DFT results

At the hybrid DFT (HSE06) level, K2NbO3F [I4mm, tetragonal] shows a computed VBM–CBM gap of 3.06 eV.